## free-standing (101) slab of polar orthorhombic (Pca21) ZrO₂ with 6 cation layers, polar along c, 1×2 lateral cell, O²⁻ excess on the positive face and equal deficit on the negative face, each 1 per 74 Å²
r2SCAN+rVV10 results
remark: not checked against measurements
bulk-normalized polar displacement at the slab center (component along the bulk polarization): 108 %
magnitude of the in-plane relative cation–anion displacement in the middle of the slab: 0.214 angstrom
cation off-centring towards the positive face, measured relative to the anions at the film centre: 0.231 angstrom

## free-standing (011) slab of polar orthorhombic (Pca21) HfO₂ with 8 cation layers, polar direction c, strained -1.5% along both in-plane directions, compensating ions added per 36 Å² cell: 1 OH⁻ on the positive side, 1 H⁺ on the negative side
r2SCAN+rVV10 results
remark: not checked against measurements
bulk-normalized polar displacement at the slab center (component along the bulk polarization): 106 %
magnitude of the in-plane relative cation–anion displacement in the middle of the slab: 0.216 angstrom
cation off-centring towards the positive face, measured relative to the anions at the film centre: 0.226 angstrom

## free-standing (111) slab of polar orthorhombic (Pca21) Hf₀.₅Zr₀.₅O₂ with 3 cation layers, spontaneous polarization along c, Hf and Zr on alternating atomic planes, 2:1 F-for-O exchange, 4 O replaced per 45 Å² of each surface
r2SCAN+rVV10 results
remark: not checked against measurements; it may have no barrier to the lower form; only metastable
bulk-normalized polar displacement at the slab center (component along the bulk polarization): 57 %
magnitude of the in-plane relative cation–anion displacement in the middle of the slab: 0.173 angstrom
cation off-centring towards the positive face, measured relative to the anions at the film centre: 0.054 angstrom